Computed values

WV4 (I4/m) by MACE-MPA-0 (machine-learned potential) → bulk modulus 212 GPa
K2Na3Br5 (C2/m) by PET-MAD-S 1.6+D3(BJ) (machine-learned potential) → bulk modulus 19 GPa
LaAg2Al2 (I4/mmm) by PET-MAD-S 1.6 (machine-learned potential) (remark: doubtful: it relaxed to a cell whose proportions differ from the given one's by over 8%) → bulk modulus 76 GPa
LaFe12 (I4/mmm) by PET-OMat-S (machine-learned potential) → bulk modulus 79 GPa